First-principles data

Calculations on an O atom (bonded to 3 In; 2.55 Å from the defect) at interstitial H (charge -1; as H on metal; nearest metals In at 1.9 Å, In at 2.0 Å, In at 2.9 Å, In at 3.3 Å and In at 3.4 Å) in amorphous In$_{2}$O$_{3}$ with LAK on r²SCAN geometries (remark: such values missed their lab check; a learned potential made the glass; the structure isn't a minimum in HSE06; usually not the lowest form at this charge) yield a ¹⁷O C_Q of 4.08 MHz.

With HSE06 on r²SCAN geometries, we obtain for an O atom (bonded to 4 In at 2.09 to 2.18 Å) in amorphous indium zinc oxide with an atomic In:Zn ratio of 5:1 (defect-free, quenched sample 3) (remark: such values missed their lab check; a learned potential made the glass) a ¹⁷O C_Q of 2.19 MHz.

With LAK on r²SCAN geometries, we obtain for an O atom (bonded to 3 Ga; 3.75 Å from the defect) at an O vacancy holding two H (charge 0; as two H on metals; the missing O was bonded to 3 Ga; nearest metals Ga at 2.1 Å, Ga at 2.3 Å, Ga at 2.9 Å, Zn at 3.0 Å and Ga at 3.2 Å) in amorphous In-Ga-Zn-O (In:Ga:Zn = 1:4:1) (remark: such values missed their lab check; a learned potential made the glass; includes a lasting rearrangement of the glass) a ¹⁷O C_Q of 4.73 MHz.

With LAK on r²SCAN geometries, we obtain for an O atom (neighbours Zn at 1.94 Å (which has 4 O), Zn at 1.95 Å (4 O), Zn at 2.02 Å (4 O), In at 2.23 Å (6 O); 3.99 Å from the defect) at an O vacancy (charge 0; the missing O was bonded to 2 In and 2 Zn; nearest metals In at 1.2 Å, Zn at 2.0 Å, In at 2.5 Å, Zn at 2.7 Å and Zn at 3.6 Å) in amorphous indium zinc oxide with an atomic In:Zn ratio of 1:5 (remark: such values missed their lab check; a learned potential made the glass) a ¹⁷O C_Q of 2.09 MHz and an electric field gradient asymmetry parameter of 0.50.

Calculations on an O atom (neighbours Ga at 1.82 Å (which has 4 O), In at 2.06 Å (6 O), In at 2.20 Å (4 O); 2.41 Å from the defect) at an O vacancy with one H 2.6 Å away (charge -1; as H on metal; the missing O was bonded to 3 In; the metals nearest to the vacant site are In at 1.5 Å, In at 2.0 Å, In at 2.3 Å, Ga at 3.1 Å and Zn at 3.2 Å) in amorphous In-Ga-Zn-O (In:Ga:Zn = 2:3:1) with LAK on r²SCAN geometries (remark: such values missed their lab check; a learned potential made the glass; metals trap two of the electrons, and in HSE06 such forms are almost never as stable as charge +1) yield a ¹⁷O C_Q of 4.06 MHz and an electric field gradient asymmetry parameter of 0.56.

With LAK on r²SCAN geometries, we obtain for an O atom (bonded to 2 In and 1 Ga; 3.79 Å from the defect) at interstitial H (charge -1; as H on metal; nearest metals Ga at 1.6 Å, In at 2.3 Å, In at 2.9 Å, In at 3.5 Å and In at 3.6 Å) in amorphous indium gallium oxide with an atomic In:Ga ratio of 2:1 (remark: such values missed their lab check; a learned potential made the glass; usually not the lowest form at this charge; includes a lasting rearrangement of the glass) a ¹⁷O C_Q of 5.09 MHz.

Calculations on an O atom (bonded to 2 Ga and 1 Zn; 3.61 Å from the defect) at an O vacancy with one H 2.3 Å away (charge -1; as H on metal; the missing O was bonded to 2 Ga and 1 Zn; the metals nearest to the vacant site are Zn at 1.2 Å, Ga at 1.7 Å, Ga at 2.5 Å, Ga at 3.0 Å and Ga at 3.1 Å) in amorphous gallium zinc oxide with an atomic Ga:Zn ratio of 2:1 with HSE06 on r²SCAN geometries (remark: such values missed their lab check; a learned potential made the glass; metals trap two of the electrons) yield a ¹⁷O C_Q of 5.30 MHz.

With HSE06 on r²SCAN geometries, we obtain for an O atom (bonded to 4 In; to 3 In without the defect; 2.50 Å from the defect) at an O vacancy holding one H (charge -1; as H on metal; the missing O was bonded to 4 In; nearest metals In at 2.0 Å, In at 2.3 Å, In at 2.3 Å, In at 2.3 Å and In at 3.6 Å) in amorphous In-Ga oxide (In:Ga = 3:1) (remark: such values missed their lab check; a learned potential made the glass; it may ionize in a larger cell; metals trap two of the electrons, and in HSE06 such forms are almost never as stable as charge +1) a ¹⁷O C_Q of -1.96 MHz.

With HSE06 on r²SCAN geometries, we obtain for an O atom (neighbours Zn at 1.81 Å (which has 3 O), Ga at 1.86 Å (4 O), Zn at 1.99 Å (4 O); 2.44 Å from the defect) at an O vacancy (charge +2; the missing O was bonded to 1 Ga and 3 Zn; nearest metals Ga at 2.1 Å, Zn at 2.4 Å, Zn at 2.4 Å, Zn at 2.6 Å and Zn at 3.3 Å) in amorphous gallium zinc oxide with an atomic Ga:Zn ratio of 1:2 (remark: such values missed their lab check; a learned potential made the glass; includes a lasting rearrangement of the glass) a ¹⁷O C_Q of 4.92 MHz and an electric field gradient asymmetry parameter of 0.48.

With HSE06 on r²SCAN geometries, we obtain for an O atom (bonded to 1 In and 3 Zn; 3.14 Å from the defect) at an O vacancy with one H 3.2 Å away (charge -1; as H on metal; the missing O was bonded to 4 Zn; the metals nearest to the vacant site are Zn at 1.5 Å, Zn at 1.6 Å, Zn at 2.0 Å, Zn at 2.7 Å and Zn at 3.2 Å) in amorphous indium zinc oxide with an atomic In:Zn ratio of 1:3 (remark: such values missed their lab check; a learned potential made the glass; it may ionize in a larger cell; metals trap two of the electrons, and in HSE06 such forms are almost never as stable as charge +1) a ¹⁷O C_Q of 1.85 MHz.

Calculations on an O atom (bonded to 1 Ga and 3 Zn; 3.12 Å from the defect) at an O vacancy (charge 0; the missing O was bonded to 1 In and 3 Zn; nearest metals Zn at 1.5 Å, Zn at 1.6 Å, Zn at 1.6 Å, In at 2.4 Å and Zn at 3.6 Å) in amorphous In-Ga-Zn-O (In:Ga:Zn = 1:1:4) with DFT (r2SCAN) (remark: such values missed their lab check; a learned potential made the glass) yield a ¹⁷O C_Q of -2.26 MHz and an electric field gradient asymmetry parameter of 0.84.

With DFT (r2SCAN), we obtain for an O atom (bonded to 3 Ga; 2.29 Å from the defect) at an O vacancy holding one H (charge +1; as H on metal; the missing O was bonded to 3 Ga; nearest metals Ga at 1.6 Å, Ga at 2.8 Å, Ga at 3.0 Å, Ga at 3.1 Å and Ga at 3.3 Å) in amorphous Ga$_{2}$O$_{3}$ (remark: such values missed their lab check; a learned potential made the glass) a ¹⁷O C_Q of 6.33 MHz and an electric field gradient asymmetry parameter of 0.53.

With LAK on r²SCAN geometries, we obtain for an O atom (bonded to 3 Ga; 2.78 Å from the defect) at an O vacancy with one H 2.2 Å away (charge -1; as H on metal; the missing O was bonded to 2 Ga and 1 Zn; the metals nearest to the vacant site are Ga at 1.6 Å, Ga at 1.7 Å, Zn at 2.4 Å, Ga at 3.0 Å and Ga at 3.1 Å) in amorphous gallium zinc oxide with an atomic Ga:Zn ratio of 5:1 (remark: such values missed their lab check; a learned potential made the glass; metals trap two of the electrons) a ¹⁷O C_Q of 5.65 MHz.

Calculations on an O atom (bonded to 1 In, 1 Ga and 2 Zn at 1.89 to 2.31 Å) in amorphous In-Ga-Zn oxide (In:Ga:Zn = 2:1:3) (defect-free, quenched sample 7) with HSE06 on r²SCAN geometries (remark: such values missed their lab check; a learned potential made the glass) yield a ¹⁷O C_Q of -2.06 MHz.

Calculations on an O atom (bonded to 2 In and 2 Ga; 2.73 Å from the defect) at an O vacancy (charge +2; the missing O was bonded to 2 In and 1 Ga; nearest metals In at 2.2 Å, In at 2.3 Å, Ga at 2.8 Å, Ga at 3.3 Å and Ga at 3.5 Å) in amorphous indium gallium oxide with an atomic In:Ga ratio of 1:2 with HSE06 on r²SCAN geometries (remark: such values missed their lab check; a learned potential made the glass; includes a lasting rearrangement of the glass; the sign means little, as η is near 1) yield a ¹⁷O C_Q of 4.02 MHz.

With LAK on r²SCAN geometries, we obtain for an O atom (bonded to 2 In and 1 Ga; to 3 In and 1 Ga without the defect; 3.06 Å from the defect) at an O vacancy (charge 0; the missing O was bonded to 1 In and 2 Ga; nearest metals In at 1.4 Å, Ga at 1.8 Å, Ga at 2.3 Å, In at 3.5 Å and In at 3.5 Å) in amorphous In-Ga-Zn-O (In:Ga:Zn = 3:1:1) (remark: such values missed their lab check; a learned potential made the glass; it may ionize in a larger cell) a ¹⁷O C_Q of 3.68 MHz.

With DFT (r2SCAN), we obtain for an O atom (bonded to 4 Zn; 3.00 Å from the defect) at interstitial H (charge -1; as H on metal; nearest metals Zn at 1.7 Å, Zn at 1.8 Å, Zn at 2.8 Å, Zn at 3.3 Å and Zn at 3.4 Å) in amorphous gallium zinc oxide with an atomic Ga:Zn ratio of 1:5 (remark: such values missed their lab check; a learned potential made the glass; usually not the lowest form at this charge) a ¹⁷O C_Q of 2.57 MHz and an electric field gradient asymmetry parameter of 0.84.

With HSE06 on r²SCAN geometries, we obtain for an O atom (bonded to 3 In and 1 Zn at 2.00 to 2.18 Å) in amorphous In-Ga-Zn-O (In:Ga:Zn = 4:1:1) (defect-free, quenched sample 5) (remark: such values missed their lab check; a learned potential made the glass) a ¹⁷O C_Q of 1.73 MHz.

Calculations on an O atom (bonded to 2 In and 1 Ga; 2.80 Å from the defect) at an O vacancy (charge +2; the missing O was bonded to 2 In and 2 Ga; nearest metals Ga at 1.7 Å, Ga at 2.2 Å, In at 2.5 Å, In at 2.9 Å and Ga at 3.1 Å) in amorphous indium gallium oxide with an atomic In:Ga ratio of 1:5 with HSE06 on r²SCAN geometries (remark: such values missed their lab check; a learned potential made the glass; includes a lasting rearrangement of the glass) yield a ¹⁷O C_Q of 4.78 MHz.

Calculations on an O atom (bonded to 3 In and 1 Zn; to 2 In and 1 Zn without the defect; 3.73 Å from the defect) at an O vacancy holding one H (charge +1; as H on metal; the missing O was bonded to 1 In and 3 Zn; nearest metals Zn at 2.0 Å, In at 2.2 Å, Zn at 2.3 Å, In at 3.0 Å and Zn at 3.1 Å) in amorphous indium zinc oxide with an atomic In:Zn ratio of 1:1 with LAK on r²SCAN geometries (remark: such values missed their lab check; a learned potential made the glass; includes a lasting rearrangement of the glass) yield a ¹⁷O C_Q of 2.78 MHz.

Calculations on an O atom (bonded to 2 In and 2 Ga; 3.89 Å from the defect) at an O vacancy (charge +2; the missing O was bonded to 2 In and 2 Zn; nearest metals Zn at 2.1 Å, In at 2.2 Å, In at 2.6 Å, Zn at 2.8 Å and Zn at 3.1 Å) in amorphous In-Ga-Zn oxide (In:Ga:Zn = 5:1:6) with DFT (r2SCAN) (remark: such values missed their lab check; a learned potential made the glass) yield a ¹⁷O C_Q of 2.73 MHz and an electric field gradient asymmetry parameter of 0.16.

With HSE06 on r²SCAN geometries, we obtain for an O atom (bonded to 1 In and 2 Ga; 3.91 Å from the defect) at interstitial H (charge -1; as a hydroxyl; nearest metals Ga at 2.4 Å, In at 2.7 Å, Ga at 2.8 Å, Ga at 3.0 Å and Ga at 3.0 Å) in amorphous In-Ga-Zn-O (In:Ga:Zn = 3:2:1) (remark: such values missed their lab check; a learned potential made the glass; metals trap two of the electrons, and in HSE06 such forms are almost never as stable as charge +1) a ¹⁷O C_Q of 2.55 MHz.

With DFT (r2SCAN), we obtain for an O atom (bonded to 2 In and 2 Zn; 3.30 Å from the defect) at an O vacancy holding one H (charge +1; as H on metal; the missing O was bonded to 3 In; nearest metals In at 2.1 Å, In at 2.2 Å, In at 2.5 Å, Zn at 3.1 Å and Zn at 3.1 Å) in amorphous indium zinc oxide with an atomic In:Zn ratio of 2:1 (remark: such values missed their lab check; a learned potential made the glass) a ¹⁷O C_Q of -2.33 MHz and an electric field gradient asymmetry parameter of 0.46.

With DFT (r2SCAN), we obtain for an O atom (bonded to 3 Zn at 1.87 to 1.92 Å) in amorphous In-Ga-Zn-O (In:Ga:Zn = 1:3:6) (defect-free, quenched sample 7) (remark: such values missed their lab check; a learned potential made the glass; the sign means little, as η is near 1) a ¹⁷O C_Q of -2.09 MHz and an electric field gradient asymmetry parameter of 0.95.

With DFT (r2SCAN), we obtain for an O atom (bonded to 1 In and 3 Zn; 3.21 Å from the defect) at an O vacancy with one H 4.0 Å away (charge -1; as H on metal; the missing O was bonded to 2 In and 1 Ga; the metals nearest to the vacant site are Zn at 1.7 Å, In at 2.0 Å, In at 2.5 Å, Zn at 3.0 Å and Ga at 3.5 Å) in a-InGaZnO$_{4}$ obtained at a quenching rate of 270 K ps⁻¹ (remark: such values missed their lab check; a learned potential made the glass; it may ionize in a larger cell; metals trap two of the electrons, and in HSE06 such forms are almost never as stable as charge +1; the sign means little, as η is near 1) a ¹⁷O C_Q of 2.25 MHz and an electric field gradient asymmetry parameter of 0.94.

Calculations on an O atom (bonded to 2 In and 1 Ga; 3.44 Å from the defect) at interstitial H (charge -1; as H on metal; nearest metals Zn at 1.6 Å, Ga at 1.8 Å, In at 2.8 Å, In at 3.1 Å and In at 3.3 Å) in amorphous In-Ga-Zn-O (In:Ga:Zn = 2:1:2) with HSE06 on r²SCAN geometries (remark: such values missed their lab check; a learned potential made the glass; usually not the lowest form at this charge) yield a ¹⁷O C_Q of 6.06 MHz.

With DFT (r2SCAN), we obtain for an O atom (bonded to 2 In and 1 Zn; to 2 In and 2 Zn without the defect; 2.70 Å from the defect) at an O vacancy holding two H (charge 0; as two H on metals; the missing O was bonded to 2 In and 1 Zn; nearest metals Zn at 1.8 Å, In at 1.9 Å, In at 2.4 Å, In at 3.1 Å and Zn at 3.6 Å) in amorphous indium zinc oxide with an atomic In:Zn ratio of 1:2 (remark: such values missed their lab check; a learned potential made the glass) a ¹⁷O C_Q of 4.61 MHz and an electric field gradient asymmetry parameter of 0.89.

Calculations on an O atom (bonded to 1 In and 2 Ga at 1.83 to 2.02 Å) in amorphous indium gallium oxide with an atomic In:Ga ratio of 1:1 (defect-free, quenched sample 7) with DFT (r2SCAN) (remark: such values missed their lab check; a learned potential made the glass) yield a ¹⁷O C_Q of 5.18 MHz and an electric field gradient asymmetry parameter of 0.29.

Calculations on an O atom (bonded to 4 In; 2.90 Å from the defect) at an O vacancy (charge +2; the missing O was bonded to 4 In; nearest metals In at 2.3 Å, In at 2.5 Å, In at 2.5 Å, In at 3.1 Å and In at 3.6 Å) in amorphous In-Ga-Zn oxide (In:Ga:Zn = 10:1:1) with DFT (r2SCAN) (remark: such values missed their lab check; a learned potential made the glass) yield a ¹⁷O C_Q of -4.30 MHz and an electric field gradient asymmetry parameter of 0.34.

With DFT (r2SCAN), we obtain for an O atom (bonded to 2 In, 1 Ga and 1 Zn; 3.98 Å from the defect) at an O vacancy holding one H (charge +1; as H on metal; the missing O was bonded to 1 In and 2 Ga; nearest metals Ga at 1.7 Å, Ga at 2.2 Å, In at 2.3 Å, In at 3.0 Å and Zn at 3.4 Å) in amorphous In-Ga-Zn-O (In:Ga:Zn = 2:1:1) (remark: such values missed their lab check; a learned potential made the glass) a ¹⁷O C_Q of -3.52 MHz and an electric field gradient asymmetry parameter of 0.58.

With DFT (r2SCAN), we obtain for an O atom (bonded to 2 Ga and 1 Zn; 3.28 Å from the defect) at an O vacancy with one H 3.3 Å away (charge -1; as H on metal; the missing O was bonded to 2 Ga and 1 Zn; the metals nearest to the vacant site are In at 1.5 Å, Ga at 1.8 Å, Zn at 2.1 Å, In at 3.2 Å and Ga at 3.3 Å) in amorphous In-Ga-Zn oxide (In:Ga:Zn = 1:2:1) (remark: such values missed their lab check; a learned potential made the glass; metals trap two of the electrons, and in HSE06 such forms are almost never as stable as charge +1) a ¹⁷O C_Q of 5.66 MHz and an electric field gradient asymmetry parameter of 0.57.

Calculations on an O atom (bonded to 1 Ga and 3 Zn; 2.65 Å from the defect) at interstitial H (charge -1; as H on metal; nearest metals Zn at 1.7 Å, Zn at 1.7 Å, Ga at 2.6 Å, Ga at 3.0 Å and Zn at 3.6 Å) in amorphous In-Ga-Zn-O (In:Ga:Zn = 1:3:2) with HSE06 on r²SCAN geometries (remark: such values missed their lab check; a learned potential made the glass; usually not the lowest form at this charge; the sign means little, as η is near 1) yield a ¹⁷O C_Q of -3.56 MHz.